Within RPBE, interfacial Re in the Cu(111)/Ta-TaN(0001) coincidence interface (Ta-terminated TaN, WC structure type) (areal solute density 1/0.66 nm⁻², commensurate 4:3 surface cells, θ = 30°, ε(TaN) = -0.6%, -0.6%) (remark: the same calculation in r2SCAN missed its lab check; an idealized interface, with no sites tried inside the TaN; the conductor would break within itself first) is found to have a Rice-Wang change in work of separation per solute atom, solute on the Cu fracture surface (negative if embrittling) of 1.43 eV. interfacial S in the Mo(110)/Ta-TaN(0001) coincidence interface (Ta-terminated TaN, WC structure type) (areal solute density 1/1.05 nm⁻², commensurate 15:14 surface cells, θ = 0.4°, ε(TaN) = 1.4%, -0.7%) was studied in PBEsol (remark: the same calculation in r2SCAN missed its lab check; an idealized interface, with no sites tried inside the TaN), where its Δ(2γ_int) per solute atom in the Rice-Wang model, solute on the TaN fracture surface (negative = embrittling) equals -4.24 eV. Within r²SCAN, Sb at the Σ13 (510)[001] STGB in bcc Mo (Γ = 1/0.76 atoms/nm²) (remark: only its sign was checked against measurements) is found to have a ΔW$_{sep}$ per solute atom (Rice-Wang), solute at the most stable site of either fracture surface, negative for embrittlement of -2.41 eV and an areal change in separation energy caused by the solute, for the most favorable site on either fracture surface of -0.51 J/m². Within r²SCAN, Ge at the Σ5 (001) twist grain boundary in fcc Ir (one solute atom per 0.74 nm²) (remark: only its sign was checked against measurements) is found to have a ΔW$_{sep}$ per solute atom (Rice-Wang), solute at the most stable site of either fracture surface, negative for embrittlement of -1.90 eV and an areal change in separation energy caused by the solute, for the most favorable site on either fracture surface of -0.41 J/m². hafnium at the Σ5 (001) twist grain boundary in face-centered cubic rhodium (Γ = 1/0.72 atoms/nm²) was studied in r²SCAN (remark: only its sign was checked against measurements), where its change in ideal work of separation per segregant atom, Rice-Wang thermodynamic model, segregant remaining at its as-fractured site (negative if embrittling) equals 0.34 eV and its Δ(2γ_int), solute left at its as-cleaved site equals 0.08 J/m². nitrogen at the coincidence-lattice interface between the (111) face of Rh and the (001) face of TiN (areal solute density 1/1.00 nm⁻², commensurate 16:11 surface cells, θ = 4.3°, ε(TiN) = 2.4%, -0.8%) was studied in PBEsol (remark: the same calculation in r2SCAN missed its lab check; an idealized interface, with no sites tried inside the TiN), where its Rice-Wang change in work of separation per solute atom, solute on the Rh fracture surface (negative if embrittling) equals -1.13 eV. Pd at the fcc Cu Σ7 (321)[$\bar{1}$11] symmetric tilt GB (Γ = 1/0.96 atoms/nm²) was studied in PBEsol (remark: only its sign in r2SCAN was checked against measurements), where its change in ideal work of separation per segregant atom, Rice-Wang thermodynamic model, segregant remaining at its as-fractured site (negative if embrittling) equals 0.22 eV.